First-principles data

ordered W0.75Mo0.25 (space group R-3m, no. 166) by r²SCAN -> formation energy 0.00 eV per atom
BaTeS2 (space group Imm2) by r²SCAN+rVV10 -> hull distance 62 meV per atom, E_coh 3.95 eV per atom, theoretical density 4.49 g/cm^3, energy of formation including the spin-orbit interaction -1.229 eV per atom
AlCoHfZn (space group F-43m, no. 216) by r²SCAN -> formation energy -0.35 eV per atom
AuCa5Sn4 (space group P4/mmm, no. 123) by r²SCAN -> Au 5d electron count per atom (filled states) 9.8, centroid of the occupied Au 5d PDOS (EF = 0) -4.76 eV, Sn 5s electron count per atom (filled states) 1.7, centroid of the occupied Sn 5s PDOS (EF = 0) -7.14 eV, Sn 5p electron count per atom (filled states) 3.5, centroid of the occupied Sn 5p PDOS (EF = 0) -2.00 eV